Computed values

Formula & Space group & System & Functional & Result & measured \\
\hline
PbZnSeTe & R3m, #160 & - & vdW-DF & frequency of the lowest Γ-point optical mode (negative values denote imaginary frequencies) 22.77 1/cm & - \\
ordered Sc0.5Al0.5N & C2/m, #12 & ε_biax = +2% in the (001) plane & DFT-PBEsol & frequency of the lowest Γ-point optical mode (negative values denote imaginary frequencies) 152.2 1/cm; ε∞ (isotropic average) 8.186; directionally averaged long-wavelength refractive index 2.861 & - \\
LuGaO3 & P3m1, #156 & ε_biax = -2.4% in the (0001) plane & DFT-PBEsol & frequency of the lowest Γ-point optical mode (negative values denote imaginary frequencies) 85.17 1/cm; ε∞ (isotropic average) 4.384; directionally averaged long-wavelength refractive index 2.094 & - \\
Zr5SiN8 & R-3m, #166 & - & PET-OMat-S (machine-learned potential) & frequency of the lowest Γ-point optical mode (negative values denote imaginary frequencies) -117.9 1/cm & - \\
wurtzite Si0.5Ge0.5 & P6_3mc, #186 & ε_biax = -0.8% in the (0001) plane & Tersoff (force field) & frequency of the lowest Γ-point optical mode (negative values denote imaginary frequencies) 128.1 1/cm & - \\
Pd2Co6GeSi7 & Pm & - & PET-OMat-S (machine-learned potential) & frequency of the lowest Γ-point optical mode (negative values denote imaginary frequencies) 111.6 1/cm & - \\
ordered Sn0.125Ge0.875 & P-43m, #215 & - & SevenNet-l3i5 (machine-learned potential) & frequency of the lowest Γ-point optical mode (negative values denote imaginary frequencies) 66.95 1/cm & - \\
MgSnCS & R3m, #160 & - & PET-MAD-S 1.6 (machine-learned potential) & frequency of the lowest Γ-point optical mode (negative values denote imaginary frequencies) 102.7 1/cm & - \\
ordered Na0.5Li0.5Si & C2/c, #15 & - & PET-OMat-S (machine-learned potential) & frequency of the lowest Γ-point optical mode (negative values denote imaginary frequencies) 22.33 1/cm & - \\
KLiCrCl6 & F-43m, #216 & - & SevenNet-l3i5 (machine-learned potential) & frequency of the lowest Γ-point optical mode (negative values denote imaginary frequencies) -193.4 1/cm & - \\
AuZn3 & Pm-3m & - & DFT-PBEsol & frequency of the lowest Γ-point optical mode (negative values denote imaginary frequencies) 101.6 1/cm & - \\
Al3As2Sb & P3m1 & +1% biaxial strain in the (10-10) plane & DFT-PBEsol & frequency of the lowest Γ-point optical mode (negative values denote imaginary frequencies) 51.35 1/cm & - \\
YSc2N3 & P-3m1, #164 & -1% strain applied along the [0001] axis & DFT-PBEsol & frequency of the lowest Γ-point optical mode (negative values denote imaginary frequencies) 157.6 1/cm & - \\
ordered Ge0.625Si0.375 & P3m1, #156 & -2.4% [11-20] uniaxial strain, lateral dimensions fixed & CHGNet 0.3.0 (machine-learned potential) & frequency of the lowest Γ-point optical mode (negative values denote imaginary frequencies) 23.13 1/cm & - \\
Ti2PtNiSi4 & Pm & - & PET-OMat-S (machine-learned potential) & frequency of the lowest Γ-point optical mode (negative values denote imaginary frequencies) 114.4 1/cm & - \\
magnesium metasilicate & R3c, #161 & -0.8% strain applied along the [1-100] axis & MACE-MPA-0 (machine-learned potential) & frequency of the lowest Γ-point optical mode (negative values denote imaginary frequencies) 263.0 1/cm & - \\
zincblende cadmium telluride & - & ε_biax = +3% in the (111) plane & DFT-PBEsol & frequency of the lowest Γ-point optical mode (negative values denote imaginary frequencies) 130.8 1/cm & - \\
Ta6AlSiC4 & P-6m2, #187 & - & MACE-MPA-0 (machine-learned potential) & frequency of the lowest Γ-point optical mode (negative values denote imaginary frequencies) 52.49 1/cm & - \\
B1 scandium nitride & - & +2.4% strain applied along the [110] axis & PET-MAD-S 1.6 (machine-learned potential) & frequency of the lowest Γ-point optical mode (negative values denote imaginary frequencies) 331.2 1/cm & - \\
HfTlAlBi2 & P-4m2, #115 & - & DFT-PBEsol & frequency of the lowest Γ-point optical mode (negative values denote imaginary frequencies) 28.86 1/cm & - \\
KScHf2O6 & P4/mmm & - & SevenNet-0 (machine-learned potential) & frequency of the lowest Γ-point optical mode (negative values denote imaginary frequencies) -264.1 1/cm & - \\
calcium fluoride & Fm-3m, #225 & ε_biax = +1% in the (001) plane & DFT-PBE & frequency of the lowest Γ-point optical mode (negative values denote imaginary frequencies) 219.6 1/cm & - \\
Hf3VB4 & Pm, #6 & - & PET-OMat-S (machine-learned potential) & frequency of the lowest Γ-point optical mode (negative values denote imaginary frequencies) 135.3 1/cm & - \\
ordered Mg0.25Zn0.75S0.5Se0.5 & P3m1, #156 & -0.75% strain applied along the [0001] axis & DFT-PBE & frequency of the lowest Γ-point optical mode (negative values denote imaginary frequencies) 44.09 1/cm & - \\
Ga4NP3 & P-4m2 & - & DFT-PBE & frequency of the lowest Γ-point optical mode (negative values denote imaginary frequencies) 83.72 1/cm & - \\
ordered Ga0.5Sc0.5N & P4/mmm, #123 & - & DFT-PBEsol & frequency of the lowest Γ-point optical mode (negative values denote imaginary frequencies) 102.7 1/cm & - \\
CdCl2 & R-3m & - & PET-OMat-S+D3(BJ) (machine-learned potential) & frequency of the lowest Γ-point optical mode (negative values denote imaginary frequencies) 123.6 1/cm & - \\
PtAu & P4/mmm & -1% biaxial strain in the (110) plane & EAM (force field) & frequency of the lowest Γ-point optical mode (negative values denote imaginary frequencies) 102.1 1/cm & - \\
rocksalt lithium chloride & Fm-3m, #225 & +2% (110) biaxial strain, out-of-plane dimension fixed & DFT (LDA) & frequency of the lowest Γ-point optical mode (negative values denote imaginary frequencies) 184.0 1/cm & - \\
tetragonal barium titanate & P4mm, #99 & - & DFT-PBE & frequency of the lowest Γ-point optical mode (negative values denote imaginary frequencies) -132.8 1/cm; ε∞ (isotropic average) 5.828; directionally averaged long-wavelength refractive index 2.414; ne − no -0.223 & electronic permittivity = 5.76 (square of refractive index), refractive index = 2.4 (average), size of the birefringence = 0.07 (single crystal) \\
rosiaite-type strontium metaantimonate & - & -3.6% (0001) biaxial strain, out-of-plane dimension fixed & DFT-PBE & frequency of the lowest Γ-point optical mode (negative values denote imaginary frequencies) 138.1 1/cm; ε∞ (isotropic average) 3.384; directionally averaged long-wavelength refractive index 1.840; ne − no -0.142 & - \\
tungsten dinitride & P-6m2, #187 & - & DFT-PBEsol & frequency of the lowest Γ-point optical mode (negative values denote imaginary frequencies) 563.1 1/cm; ε∞ (isotropic average) 13.64; directionally averaged long-wavelength refractive index 3.694 & - \\